Task: estimate the PET-OMat-S (machine-learned potential) result for CaHfIr (100) [P4/nmm] (11.2 Å thin film).
Answer: surface energy 1.08 J/m²

Task: estimate the PET-OMat-S (machine-learned potential) result for the (10-10) surface of MgCu3Zn2 [P63/mmc] (3.6 Å film).
Answer: surface energy 1.26 J/m²

Task: estimate the r²SCAN result for Nb₅Cu (110) [P4/mmm] (9.3 Å thin film).
Answer: surface energy 2.27 J/m²

Task: estimate the optB88-vdW result for Ba₄PI₅ (100) [C2/m] (10.1 Å thin film) (remark: doubtful: it includes the strain energy of another functional's geometry).
Answer: surface energy 0.17 J/m²

Task: estimate the HSE result for LiPoO₂Br (010) [P2₁/m] (8.2 Å thin film).
Answer: surface energy 0.33 J/m²

Task: estimate the WC result for L10 VRh (101) (4.3 Å thin film) (remark: doubtful: it includes the strain energy of another functional's geometry).
Answer: surface energy 2.43 J/m²

Task: estimate the r²SCAN result for the (100) surface of PtSnS [Pca21] (9.2 Å film).
Answer: surface energy 1.07 J/m²

Task: estimate the GGA-PBEsol result for SrIrGe₃ (100) [I4mm] (13.3 Å thin film).
Answer: surface energy 1.02 J/m²

Task: estimate the r²SCAN result for the (100) surface of AgSn5Sb4 [I4/mmm] (12.0 Å film).
Answer: surface energy 0.25 J/m²

Q: What does r²SCAN give for the (10-10) surface of CaAs [P-62m] (18.0 Å film)?
A: The surface energy is 0.96 J/m².

Task: estimate the GGA-PBEsol result for AgSb₃ (112̄0) [R3̄m] (12.6 Å thin film) (remark: doubtful: the cell's symmetry or starting geometry may have kept it from a lower structure).
Answer: surface energy 0.56 J/m²

Q: What does GGA-PBEsol give for TiTa₂W₂Mo₄ (001) [C2/m] (13.4 Å thin film)?
A: The surface energy is 2.97 J/m².

Task: estimate the PET-OMat-S (machine-learned potential) result for the (110) surface of ZrRhAs [F-43m] (4.3 Å film).
Answer: surface energy 1.50 J/m²

Q: What does r2SCAN+SOC give for Zr₂AlC (112̄0) [R3̄m] (6.6 Å thin film) (remark: doubtful: it includes the strain energy of another functional's geometry)?
A: The surface energy is 2.18 J/m².

Task: estimate the HSE result for TiTaMoAl (110) [P4mm] (9.2 Å thin film) (remark: doubtful: it includes the strain energy of another functional's geometry).
Answer: surface energy 2.45 J/m²

Q: What does WC give for Au₃Cu₂In (010) [Cmmm] (12.9 Å thin film) (remark: doubtful: it includes the strain energy of another functional's geometry)?
A: The surface energy is 1.12 J/m².

Task: estimate the GAM result for RbLiCd₃O₄ (010) [Cm] (7.3 Å thin film) (remark: doubtful: it includes the strain energy of another functional's geometry).
Answer: surface energy 0.67 J/m²

Q: What does GGA-PBEsol give for the (001) surface of CaNiIn2 [Cmcm] (11.3 Å film)?
A: The surface energy is 1.22 J/m².

Q: What does HISS give for Sc₂MnGe₂ (100) [P4/mbm] (13.0 Å thin film) (remark: not the ground state; doubtful: it includes the strain energy of another functional's geometry)?
A: The surface energy is 1.56 J/m².

Q: What does HSE give for VNi (110) [P4/mmm] (5.3 Å thin film) (remark: doubtful: it includes the strain energy of another functional's geometry)?
A: The surface energy is 2.84 J/m².

Task: estimate the GGA-PBEsol result for CoPt₂Ni₃ (010) [Cm] (3.9 Å thin film).
Answer: surface energy 2.48 J/m²

Task: estimate the MACE-MPA-0 (machine-learned potential) result for the (110) surface of RuNi2Cu [P4/mmm] (3.6 Å film).
Answer: surface energy 2.04 J/m²

Task: estimate the HSE result for Y₆Sb₅Se (010) [C2/m] (12.8 Å thin film) (remark: doubtful: it includes the strain energy of another functional's geometry).
Answer: surface energy 1.15 J/m²

Q: What does r²SCAN give for Rh₇Pt₂ (0001) [P3̄1m] (6.6 Å thin film)?
A: The surface energy is 2.38 J/m².